According to DFT (PBEsol), Al5BP6 (P3m1) has an average volume per atom of 19.0 Å³/atom.
According to DFT (PBEsol), InGa2AlO6 (R3, No. 146) (uniaxial strain ∥ [11-20]: -3%) has a lattice parameter c of 13.69 Å, a D_calc of 6.280 g/cc, an avg. NN distance rNN of 1.915 Å, a shortest Ga nearest-neighbour distance of 1.916 Å, a longest Ga–X distance (X = first-shell neighbor) of 2.155 Å and a mean transverse strain ε_trans of 1.016 %.
At the SevenNet-l3i5 (machine-learned potential) level, CdSnO3 (R32, No. 155) (remark: without LO-TO splitting) shows a highest-frequency Γ mode without LO–TO splitting of 599 cm⁻¹.
At the MACE-MPA-0 (machine-learned potential) level, Ba3Hf2ZrO9 (P-3m1, No. 164) shows a heat of formation of -3.48 eV atom⁻¹.
According to DFT (PBE), WMoN2 (P-3m1) (-4.5% uniaxial strain along [1-100]) has a mean transverse strain ε_trans of 1.192 %.
According to DFT (PBEsol), layered Li2MnO3 (uniaxial strain ∥ [100]: +0.75%) (remark: not the ground state) has a longest O–X distance (X = first-shell neighbor) of 2.159 Å and a mean transverse strain ε_trans of -0.141 %.
At the DFT (PBEsol) level, Ag2InScO4 (P-3m1, No. 164) (biaxially strained by -1% in the (0001) plane) shows a strain energy per atom of 2.196 meV/atom and an average in-plane stress (tensile positive) of -2.228 GPa.
According to EAM (force field), TiTaW6 (Pmmm, No. 47) (ε_biax = +1.6% in the (001) plane, all other strains zero) has a strain energy per atom of 14.91 meV/atom and an average in-plane stress (tensile positive) of 8.838 GPa.